Calculations on LaAuGe (P63mc) (+1.5% biaxial strain in the (0001) plane, other dimensions held) with LDA yield an energy relative to the unstrained cell of 7.764 meV/atom and a mean in-plane stress, positive in tension of 3.614 GPa. With RPBE, we obtain for rhombohedral SnGeSSe (R3m) (+1.5% biaxial strain in the (0001) plane) an energy relative to the unstrained cell of 3.050 meV/atom and a mean in-plane stress, positive in tension of 1.049 GPa. Calculations on zincblende ZnSe (F4̄3m) (+2.4% biaxial strain in the (001) plane) with PBE yield an energy relative to the unstrained cell of 5.588 meV/atom. With SevenNet-l3i5 (machine-learned potential), we obtain for B1 MgSe (+3.6% shear strain between [110] and [001]) an energy relative to the unstrained cell of 3.113 meV/atom and a shear stress of 1.334 GPa. With PET-MAD-S 1.6 (machine-learned potential), we obtain for cubic Nb₃Sb (Pm3̄n) (-3.6% uniaxial strain along [001]) an energy relative to the unstrained cell of 20.33 meV/atom and a uniaxial stress, positive in tension of -10.15 GPa. With PET-OMat-S (machine-learned potential), we obtain for cubic LaB₆ (Pm3̄m) (-1.6% biaxial strain in the (001) plane) an energy relative to the unstrained cell of 7.866 meV/atom and a mean in-plane stress, positive in tension of -8.120 GPa. Calculations on MoSi2-type OsAl₂ (-0.5% biaxial strain in the (110) plane) with LDA yield an energy relative to the unstrained cell of 1.021 meV/atom and a mean in-plane stress, positive in tension of -2.423 GPa. With GFN1-xTB (tight binding), we obtain for trigonal InGaAlP₃ (P3m1) (+1.6% uniaxial strain along [0001]) an energy relative to the unstrained cell of 2.102 meV/atom and a uniaxial stress, positive in tension of 1.813 GPa.